First-principles data

Within PBEsol+DMFT at 600 K with a fixed double counting, Ti4GaC2 (space group R-3m) (double counting: fixed, bands: pbesol, kelvin: 600) is found to have a magnetic-ion share of the DMFT DOS at the gap edge where that share is smaller (0 if gapless or if a wide band sets the gap) of 0.00 %.
Na2Pb3S4 (space group C2/c) was studied in r2SCAN+rVV10, where its atomic volume equals 32 A^3/atom.
Within DFT (r2SCAN), the (111) surface of Nb3Ir (space group Pm-3n) is found to have a surface energy σ of 2.9 J/m2.
Within DFT (r2SCAN), the barium calcium bromide BaCa2Br6 (space group P-31m, no. 162) is found to have a formation energy of -2.4 eV atom⁻¹.
the holmium nickel selenide Ho6NiSe5 (space group C2/m, no. 12) was studied in DFT (r2SCAN) (remark: 4f moments left out), where its net magnetization equals 0.0 μ_B/atom.
Within rev-vdW-DF2, As1 Hg1 Sb1 (space group R3m, no. 160) is found to have a net magnetization of 0.0 μ_B/atom.
AlSiS (space group Cmcm) was studied in AFQMC on cohesion (against r2SCAN), where its AFQMC correction to E_coh equals 0.07 eV atom⁻¹.
Within DFT (r2SCAN), the lanthanum tin fluoride LaSnF7 (space group P21/c, no. 14) is found to have a net magnetization of 0.0 μ_B/atom.